- monoclinic zirconium dioxide, Ta–Cl complex (Ta(Zr)–Cl(O)), charge -1, spin 1/2, on the O site with 3 Zr at a mean 2.09 Å, about C1 symmetry, nucleus: Zr with 7 O at 2.07 to 2.30 Å, 3.39 Å from the atom with the most spin: DD-PBE0 on HSE06 geometries (remark: hardly checked against measurements for such a metal; this charge is never the stable one; the isotropic part is numerically unsure by about 3 MHz; the isotropic part lacks core polarization) isotropic hyperfine parameter a for zirconium-91 -6.87 MHz